First-principles data

zinc-blende AlAs in F-43m, interstitial Mg by DD-RSH-CAM => d_min(Mg–As), q = +2 2.52 angstrom
cubic BAs in F-43m, Mg on B's site by HSE06 hybrid DFT => d_min(Mg–As), q = 0 2.32 angstrom, off-center displacement of Mg (charge state 0) 0.05 angstrom, d_min(Mg–As), q = -1 2.30 angstrom, off-center displacement of Mg (charge state -1) 0.01 angstrom